DFT results

the aqueous cleavage of the Si-C bond of SiH-CH2 at a corner of the cage Si4(CH2)6, whose other corners bear H (a cluster model of SiC) by HF (3 further explicit waters, etchant at 1 mol/L, direct path with no adduct) was studied in LC-ωPBE-D3(BJ)/SMD//B3LYP-D4 (remark: this method missed its lab check), where its Gibbs free energy of the reactant complex relative to the separated reactants at 25 °C equals 25.6 kJ mol⁻¹, its relative Gibbs energy of transition state 1 with respect to the separated reactants, 2 H transfers, at 25 °C equals 178.4 kJ mol⁻¹, its free energy ΔG_int at 25 °C of the reaction intermediate prior to bond scission relative to the free reactants equals 176.7 kJ mol⁻¹, its Gibbs energy of the second transition state relative to the separated reactants (Si-F forms and Si-C breaks, 25 °C) equals 193.6 kJ/mol and its G(product complex) − G(separated reactants) at 25 °C equals -57.2 kJ mol⁻¹.

Within LC-ωPBE-D3(BJ)/SMD//B3LYP-D4, the aqueous oxidation of the Si-Ge bond in SiH3-GeH3, a cluster model of SiGe, by peracetic acid with HF (concerted oxidation pathway, 3 extra explicit waters, 1 mol L⁻¹ pre-associated etchant) (remark: this method missed its lab check) is found to have a Gibbs free energy of the reactant complex relative to the separated reactants at 25 °C of 24.2 kJ mol⁻¹, a Gibbs energy barrier ΔG‡ from separated reactants, new Si-O and Ge-O bonds, cleaved Si-Ge and O-O bonds and 2 H transfers, 25 °C of 136.7 kJ mol⁻¹ and a G(product complex) − G(separated reactants) at 25 °C of -409.7 kJ mol⁻¹.

the scission by aqueous OH⁻ of the Ge–N bond in a GeF3-NHGe(OH)3 cluster modeling the oxidized surface of germanium nitride (extra explicit waters: 3, etchant: 1 M, mechanism: associative) was studied in PBE0-D3(BJ)/SMD//B3LYP-D4 (remark: this method missed its lab check), where its Gibbs free energy of the reactant complex relative to the separated reactants at 25 °C equals -11.1 kJ mol⁻¹, its Gibbs free energy of the first intermediate (adduct) relative to the separated reactants at 25 °C equals -39.4 kJ mol⁻¹, its G_rel of intermediate 2 (adduct, 25 °C, reference: reactants at infinite separation) equals -101.2 kJ mol⁻¹, its Gibbs free energy change for forming the third intermediate (adduct) from the isolated reactants at 25 °C equals -73.5 kJ mol⁻¹, its Gibbs free energy change at 25 °C from the separated reactants to transition state 4 (in which 2 H transfers occur) equals -63.8 kJ mol⁻¹ and its relative Gibbs energy of intermediate 4 (adduct, 25 °C, separated reactants taken as zero) equals -119.4 kJ mol⁻¹.

Within PBE0-D3(BJ)/SMD//B3LYP-D4, the aqueous cleavage of the Si-Ge bond of SiH2(GeH3)-GeH3 (a cluster model of SiGe) by F⁻ (6 further explicit waters, etchant at 1 mol/L, associative path) (remark: this method missed its lab check) is found to have a Gibbs free energy of the reactant complex relative to the separated reactants at 25 °C of 14.8 kJ mol⁻¹, a Gibbs energy of activation Δ‡G for TS1 measured from the isolated reactants (formation of the Si-F bond, 25 °C) of 51.6 kJ mol⁻¹, a Gibbs free energy of the first intermediate (adduct) relative to the separated reactants at 25 °C of 45.4 kJ mol⁻¹, a Gibbs energy of the 2nd intermediate with respect to the infinitely separated reactants at 25 °C (bond ruptured, new group attached to the centre) of 80.0 kJ mol⁻¹, a ΔG(INT3) vs. separated reactants (bond broken, new group on the center, 25 °C) of 74.0 kJ mol⁻¹ and a ΔG‡ of TS4 (H transfer) measured from the separated reactants at 25 °C of 84.8 kJ mol⁻¹.

Within ωB97M-V/SMD//B3LYP-D4, the aqueous cleavage of the Si-Si bond of SiH(OSiH3)2-SiH3 (a cluster model of silicon's native oxide) by water (helped by H3PO4) (extra explicit waters: 3, etchant: 1 M, mechanism: associative) (remark: this method missed its lab check) is found to have a Gibbs free energy of the reactant complex relative to the separated reactants at 25 °C of 35.3 kJ mol⁻¹, a G_rel of the Si–O bond-forming, H-transfer transition state TS1 (25 °C, zero at separated reactants) of 90.2 kJ mol⁻¹, a free energy of the adduct intermediate relative to the isolated reactants at 25 °C of 77.6 kJ mol⁻¹, a ΔG‡ of TS2 for Si–Si scission with 2 H transfers at 25 °C, measured from the separated reactants of 106.8 kJ mol⁻¹ and a G(product complex) − G(separated reactants) at 25 °C of -94.4 kJ mol⁻¹.

Within r²SCAN-D4/SMD//B3LYP-D4, the aqueous cleavage of the Si-O bond of Si(C6H5)(OH)2-OSiH3 (a cluster model of a low-k film or a silane's monolayer) by HF2⁻ (extra explicit waters: 3, etchant: 1 M, mechanism: associative) (remark: this method missed its lab check) is found to have a Gibbs free energy of the reactant complex relative to the separated reactants at 25 °C of 1.9 kJ mol⁻¹, a Gibbs energy of activation Δ‡G for TS1 measured from the isolated reactants (formation of the Si-F bond, 25 °C) of 39.8 kJ mol⁻¹, a Gibbs free energy of the first intermediate (adduct) relative to the separated reactants at 25 °C of 25.1 kJ mol⁻¹, a G_rel of intermediate 2 (adduct, 25 °C, reference: reactants at infinite separation) of 30.5 kJ mol⁻¹, a relative Gibbs energy of TS3 (Si-O scission, 25 °C, separated reactants = 0) of 35.9 kJ mol⁻¹ and a G(product complex) − G(separated reactants) at 25 °C of -5.7 kJ mol⁻¹.

the aqueous cleavage of the Ga-O bond of GaCl2(H2O)-OGa(OH)2(H2O) (a cluster model of Ga2O3) by H3PO4 (3 further explicit waters, etchant at 1 mol/L, a path on which the metal first binds the new group) was studied in ωB97M-V/C-PCM//B3LYP-D4 (remark: this method missed its lab check; includes the metal's uptake of water; the metal may hold too few waters; forms with a further bridge, which can be much lower, were left out), where its Gibbs free energy of the reactant complex relative to the separated reactants at 25 °C equals -24.0 kJ mol⁻¹, its Gibbs energy of activation Δ‡G for TS1 measured from the isolated reactants (formation of the Ga-O bond, 25 °C) equals -13.3 kJ mol⁻¹, its Gibbs energy at 25 °C of the second transition state, where the gallium–oxygen bond breaks, referenced to infinitely separated reactants equals -6.0 kJ mol⁻¹ and its G(product complex) − G(separated reactants) at 25 °C equals -26.2 kJ mol⁻¹.

Within LC-ωPBE-D3(BJ)/SMD//B3LYP-D4, the breaking of the Si–O bond of SiF2–O by HF accompanied by H3O⁺ in aqueous solution, in the SiF2O(SiH2O) ring representing strained SiO2 (1 M pre-complexed etchant, +3 explicit H2O, associative route) (remark: this method missed its lab check) is found to have a Gibbs free energy of the reactant complex relative to the separated reactants at 25 °C of 33.6 kJ mol⁻¹, a free energy of the adduct intermediate relative to the isolated reactants at 25 °C of -35.9 kJ mol⁻¹ and a G(product complex) − G(separated reactants) at 25 °C of -94.5 kJ mol⁻¹.

the hydrolysis of the Si–O bond of Si(CH3)(OH)2-OSiH3 (a low-k organosilicate cluster model) in aqueous solution (1 extra explicit H2O, pure water with no added etchant, direct, adduct-free) was studied in r²SCAN-D4/SMD//B3LYP-D4 (remark: this method missed its lab check), where its Gibbs free energy of the reactant complex relative to the separated reactants at 25 °C equals 8.5 kJ mol⁻¹, its Gibbs free energy of the transition state (Si–O formation, Si–O cleavage and 2 H transfers) relative to the separated reactants at 25 °C equals 115.4 kJ mol⁻¹ and its G(product complex) − G(separated reactants) at 25 °C equals 23.3 kJ mol⁻¹.

acid hydrolysis of the Al–As bond in the AlAs cluster model Al(OH)2(H2O)-AsH2 by aqueous H3O⁺ (3 extra explicit H2O, [etchant] = 1 M, hydrolysis pathway) was studied in PBE0-D3(BJ)/SMD//B3LYP-D4 (remark: this method missed its lab check; includes the metal's uptake of water; the metal may hold too few waters), where its Gibbs free energy of the reactant complex relative to the separated reactants at 25 °C equals -21.2 kJ mol⁻¹, its ΔGTS (relative to separated reactants, Al-As breaking, H transfer, T = 25 °C) equals 35.4 kJ mol⁻¹ and its G(product complex) − G(separated reactants) at 25 °C equals -67.2 kJ mol⁻¹.

Within r²SCAN-D4/SMD//B3LYP-D4, the aqueous cleavage of the Al-O bond of AlF2(H2O)-OAl(OH)2(H2O) (a cluster model of Al2O3) by F⁻ (3 further explicit waters, etchant at 1 mol/L, a path on which the metal first binds the new group) (remark: this method missed its lab check; includes the metal's uptake of water; the metal may hold too few waters; forms with a further bridge, which can be much lower, were left out) is found to have a Gibbs free energy of the reactant complex relative to the separated reactants at 25 °C of -35.8 kJ mol⁻¹ and a G(product complex) − G(separated reactants) at 25 °C of -47.8 kJ mol⁻¹.

HCl-induced splitting of ScCl2(H2O)-OSc(OH)2(H2O) (Sc2O3 model cluster) at its Sc–O bond under aqueous conditions (route starting with metal binding of the new group, in 1 M pre-associated etchant with 3 extra explicit solvent waters) was studied in r²SCAN-D4/SMD//B3LYP-D4 (remark: this method missed its lab check; includes the metal's uptake of water; the metal may hold too few waters; forms with a further bridge, which can be much lower, were left out), where its Gibbs free energy of the reactant complex relative to the separated reactants at 25 °C equals -110.5 kJ mol⁻¹, its Gibbs energy of activation Δ‡G for TS1 measured from the isolated reactants (formation of the Sc-Cl bond, 25 °C) equals -95.9 kJ mol⁻¹, its G(intermediate) − G(separated reactants) at 25 °C (bond intact, new non-aqua ligand on the metal) equals -130.3 kJ mol⁻¹, its Gibbs energy at 25 °C of the second transition state, where the scandium–oxygen bond breaks, referenced to infinitely separated reactants equals -78.2 kJ mol⁻¹ and its G(product complex) − G(separated reactants) at 25 °C equals -102.1 kJ mol⁻¹.